Relaxed structures from a DFT study of anatase TiO2 with 2 Nd for Ti and 1 O vacancy in 16 formula units; lowest arrangement found, stress-free

They can include metastable forms, forms that only their symmetry keeps from distorting, and reference structures, such as a clean host or a free molecule. Many lattices were held, and may come from another functional. Learned potentials proposed many of the starting structures, and made any amorphous part.

A crystal, started in the anatase structure (2 Nd, 31 O and 14 Ti atoms), relaxed in PBEsol with the lattice free:
47
Lattice="7.6194 0.0005 0.0073 0.0005 7.5651 0.0005 0.0101 -0.0037 10.1831" pbc="T T T"
Nd 0.031 7.473 0.116
O 3.839 1.914 0.19
O 0.026 2.191 0.988
O 0.026 5.196 1.035
O 3.837 4.084 1.751
O 3.842 7.186 1.798
Nd 3.836 1.864 2.463
O 0.029 7.518 2.507
Ti 3.838 5.615 2.716
Ti 0.028 5.748 2.9
Ti 0.026 1.734 2.984
O 1.906 5.547 3.172
O 5.768 5.545 3.178
O 1.757 2.279 3.273
O 5.913 2.274 3.283
O 3.835 5.603 4.684
O 0.027 5.594 4.792
O 0.028 1.673 4.879
O 3.834 1.811 4.873
Ti 1.961 1.906 5.239
Ti 5.683 1.901 5.244
Ti 1.958 5.654 5.211
Ti 5.702 5.652 5.216
O 1.978 7.511 5.527
O 5.714 7.509 5.534
O 1.921 3.761 5.633
O 5.749 3.76 5.637
O 1.864 1.877 7.169
O 5.829 1.877 7.172
O 1.962 5.625 7.165
O 5.729 5.623 7.171
Ti 1.941 3.761 7.634
Ti 5.764 3.758 7.636
Ti 5.864 7.544 7.562
Ti 2.017 7.551 7.554
O 3.846 7.532 7.817
O 0.042 7.429 7.883
O 3.846 3.659 7.985
O 0.037 3.77 8.103
O 2.038 0.128 9.463
O 5.667 0.135 9.455
O 1.899 3.735 9.616
O 5.794 3.731 9.619
Ti 3.853 7.377 9.849
O 3.855 5.638 9.875
Ti 3.847 3.698 9.962
Ti 0.035 3.689 10.098

A crystal, started in the anatase structure (2 Nd, 31 O and 14 Ti atoms), relaxed in PBEsol with the lattice free:
47
Lattice="7.6515 -0.002 0.1175 -0.0019 7.5631 -0.0085 0.1468 -0.0107 9.7032" pbc="T T T"
O 3.54 5.692 0.122
O 3.433 1.903 0.363
O 7.339 5.691 0.541
O 7.395 1.908 0.558
Nd 5.136 5.683 1.696
O 3.982 0.112 1.885
O 3.974 3.7 1.887
O 7.512 3.839 2.106
O 7.513 7.544 2.104
Ti 0.5 5.694 2.267
Ti 3.814 1.903 2.403
O 2.183 5.694 2.433
Ti 7.613 1.909 2.591
O 1.891 1.911 2.863
O 5.736 1.91 2.991
O 4.806 5.691 3.976
O 0.071 5.689 4.093
O 3.818 1.899 4.464
O 7.632 1.914 4.523
Nd 2.595 5.694 4.666
Ti 1.907 1.911 4.871
Ti 5.721 1.91 4.95
Ti 6.134 5.69 5.136
O 1.885 0.114 5.373
O 1.911 3.706 5.38
O 5.871 0.047 5.47
O 5.866 3.771 5.466
O 1.807 1.912 6.968
O 5.644 1.911 7.014
O 1.905 5.691 7.005
O 5.678 5.691 7.013
Ti 1.798 0.094 7.297
Ti 1.798 3.883 7.301
Ti 5.635 0.059 7.43
Ti 5.632 3.771 7.429
O 3.753 0.083 7.738
O 3.754 3.734 7.739
O 7.564 0.045 7.837
O 7.566 3.782 7.835
O 1.771 -0.005 9.323
O 1.775 3.817 9.328
O 5.659 3.873 9.416
O 5.66 7.486 9.406
Ti 3.605 0.002 9.689
Ti 3.612 3.728 9.692
Ti 7.546 0.052 9.776
Ti 7.552 3.736 9.774

A crystal, started in the anatase structure (2 Nd, 31 O and 14 Ti atoms), relaxed in r2SCAN+rVV10 with the lattice free:
47
Lattice="7.6708 -0.0018 0.102 -0.0017 7.5662 -0.0077 0.128 -0.0097 9.6727" pbc="T T T"
O 3.555 5.695 0.099
O 3.473 1.905 0.345
O 7.417 1.909 0.537
O 7.383 5.694 0.509
Nd 5.167 5.687 1.673
O 3.966 0.105 1.885
O 3.959 3.71 1.886
O 7.511 3.847 2.093
O 7.511 7.542 2.092
Ti 0.505 5.696 2.267
Ti 3.82 1.905 2.392
O 2.185 5.697 2.415
Ti 7.627 1.911 2.569
O 1.882 1.912 2.84
O 5.739 1.912 2.966
O 4.855 5.694 3.946
O 0.088 5.692 4.1
O 3.818 1.901 4.449
O 7.643 1.916 4.498
Nd 2.646 5.699 4.65
Ti 1.899 1.915 4.855
Ti 5.725 1.911 4.924
Ti 6.171 5.694 5.117
O 1.886 0.113 5.343
O 1.91 3.713 5.348
O 5.879 0.049 5.443
O 5.873 3.773 5.438
O 1.777 1.913 6.938
O 5.635 1.913 6.991
O 1.878 5.695 6.988
O 5.665 5.694 6.986
Ti 1.774 0.08 7.265
Ti 1.775 3.877 7.267
Ti 5.616 0.06 7.4
Ti 5.613 3.773 7.399
O 3.735 0.081 7.696
O 3.737 3.739 7.697
O 7.561 0.039 7.793
O 7.562 3.789 7.791
O 1.757 0.012 9.297
O 1.76 3.804 9.299
O 5.654 3.873 9.381
O 5.654 7.495 9.373
Ti 3.588 0.006 9.657
Ti 7.548 0.053 9.726
Ti 3.594 3.737 9.659
Ti 7.554 3.739 9.723

A crystal, started in the anatase structure (2 Nd, 31 O and 14 Ti atoms), relaxed in r2SCAN+rVV10 with the lattice free:
47
Lattice="7.6226 0.0001 0.0077 0 7.5632 0.0013 0.0107 -0.0027 10.1999" pbc="T T T"
Nd 0.032 7.443 0.119
O 3.84 1.908 0.183
O 0.026 2.178 0.988
O 0.026 5.167 1.053
O 3.839 4.083 1.747
O 3.844 7.168 1.796
Nd 3.837 1.854 2.464
O 0.029 7.506 2.522
Ti 3.84 5.604 2.722
Ti 0.027 5.734 2.919
Ti 0.026 1.732 2.988
O 1.907 5.536 3.186
O 5.77 5.533 3.192
O 1.752 2.287 3.277
O 5.921 2.281 3.287
O 3.837 5.598 4.699
O 0.027 5.607 4.81
O 0.028 1.676 4.888
O 3.835 1.833 4.888
Ti 1.959 1.916 5.25
Ti 1.963 5.658 5.225
Ti 5.7 5.656 5.229
Ti 5.687 1.911 5.255
O 1.986 7.516 5.533
O 5.709 7.513 5.54
O 1.912 3.766 5.646
O 5.762 3.765 5.65
O 1.854 1.882 7.181
O 5.841 1.882 7.183
O 1.981 5.63 7.181
O 5.715 5.628 7.187
Ti 1.94 3.767 7.649
Ti 2.01 7.559 7.565
Ti 5.863 7.551 7.572
Ti 5.768 3.764 7.651
O 3.848 7.556 7.83
O 0.043 7.424 7.882
O 3.848 3.648 7.996
O 0.038 3.79 8.114
O 2.038 0.123 9.474
O 5.674 0.131 9.467
O 1.901 3.73 9.631
O 5.798 3.724 9.635
O 3.859 5.636 9.871
Ti 3.857 7.377 9.853
Ti 3.85 3.697 9.974
Ti 0.036 3.676 10.12

A crystal, started in the anatase structure (Nd2Ti14O31), relaxed in LDA with the lattice free:
{"group": "Pm", "cell": {"a": 7.585, "b": 7.496, "c": 9.614, "beta": 91.66}, "sites": [["Nd", "1a", 0.3347, 0, 0.5225], ["Nd", "1a", 0.6711, 0, 0.8336], ["O", "1a", 0.0064, 0, 0.5763], ["O", "1a", 0.2349, 0, 0.2799], ["O", "1a", 0.2838, 0, 0.753], ["O", "1a", 0.4606, 0, 0.9923], ["O", "1a", 0.6252, 0, 0.5983], ["O", "1a", 0.7274, 0, 0.2851], ["O", "1a", 0.9611, 0, 0.9564], ["O", "1b", 0.2218, 0.5, 0.2859], ["O", "1b", 0.2403, 0.5, 0.7085], ["O", "1b", 0.448, 0.5, 0.9671], ["O", "1b", 0.4895, 0.5, 0.5451], ["O", "1b", 0.722, 0.5, 0.2858], ["O", "1b", 0.7429, 0.5, 0.7008], ["O", "1b", 0.9644, 0.5, 0.9535], ["O", "1b", 0.9882, 0.5, 0.545], ["O", "2c", 0.2127, 0.2485, 0.0413], ["O", "2c", 0.2364, 0.2614, 0.4494], ["O", "2c", 0.4741, 0.2589, 0.2085], ["O", "2c", 0.5163, 0.262, 0.8109], ["O", "2c", 0.7203, 0.2367, 0.0376], ["O", "2c", 0.7575, 0.2534, 0.4456], ["O", "2c", 0.9725, 0.2536, 0.2044], ["O", "2c", 0.9766, 0.244, 0.7937], ["Ti", "1a", 0.0629, 0, 0.7663], ["Ti", "1a", 0.7958, 0, 0.4793], ["Ti", "1b", 0.2378, 0.5, 0.4998], ["Ti", "1b", 0.4935, 0.5, 0.7575], ["Ti", "1b", 0.7368, 0.5, 0.4983], ["Ti", "1b", 0.9902, 0.5, 0.7448], ["Ti", "2c", 0.22, 0.249, 0.2506], ["Ti", "2c", 0.4528, 0.2534, 0.006], ["Ti", "2c", 0.7208, 0.2543, 0.2428], ["Ti", "2c", 0.9678, 0.2561, 0.004]]}
